| Compound | Space group | Case | Method | Remark | Result | experiment |
|---|---|---|---|---|---|---|
| ZnSiO3 | R32 | +2% biaxial strain in the (0001) plane | DFT (PBEsol) | - | lattice parameter along the a axis 5.015 Å; lattice constant c 12.64 Å; density 5.119 g/cm³; ⟨dNN⟩ 1.853 Å; minimum distance from O to its nearest neighbors 1.804 Å; distance from oxygen to the furthest atom in its first coordination sphere 1.970 Å | unstrained ZnSiO3 (amorphous): density 3.86 g/cm³ (glass) |
| rock-salt ZnO | Fm-3m | +1% biaxial strain in the (001) plane, other dimensions held | hybrid DFT (HSE06) | - | computed Eg 2.57 eV | unstrained ZnO (phase not stated): band gap 3.35 eV (bulk literature value) |
| Cd5ZnP2BiAs | Amm2 | +1.5% biaxial strain parallel to (001) | DFT (PBEsol) | - | distance from cadmium to the furthest atom in its first coordination sphere 2.812 Å; strain component in the direction normal to (001) -0.666 % | - |
| Mg2TiSiO6 | R3 | - | SevenNet-0+D3(BJ) (machine-learned potential) | - | atomic volume 9.5 Å³ per atom | - |
| In2Ga3P4As | Imm2 | -0.8% biaxial strain in the (010) plane | GFN1-xTB (tight binding) | - | atomic volume 23.5 Å³ per atom | - |
| Zr2IrRuNi2Si4 | C222 | - | DFT (r2SCAN) | - | density of states within about 0.2 eV of the Fermi energy 0.476 states/eV per atom | - |
| magnesium aluminum selenide (MgAl2Se4) | - | freestanding sheet | DFT (PBEsol) | - | computed Eg 1.28 eV | - |
| ordered GeBi2Se1.5Te2.5 | R3m | - | rev-vdW-DF2 | - | heat of formation -0.23 eV atom⁻¹ | - |
| TiPdZn2 | P4/mmm | - | DFT (PBEsol) | - | density 8.223 g/cm³; ⟨dNN⟩ 2.626 Å; lattice parameter along the a axis 2.995 Å; lattice constant c 6.419 Å; mean Pd-site bond distance (CN = 8) 2.593 Å | - |
| ordered Sn0.75Ge0.25O | C2/m | +1.5% [001] uniaxial strain | rev-vdW-DF2 | - | distance from germanium to the furthest atom in its first coordination sphere 1.978 Å; avg. transverse strain εT -0.115 % | - |
| SrH4O3 | Pmc21 | +0.8% biaxial strain parallel to (100) | PBE+D3(BJ) | doubtful | directional harmonic mean hole mass ⟨1/mh*⟩⁻¹ 3.247 m_e | - |
| ordered Mg0.5Zn0.5Se | Cm | +1.2% [001] uniaxial strain | DFT (PBEsol) | - | atomic volume 24.3 Å³ per atom | - |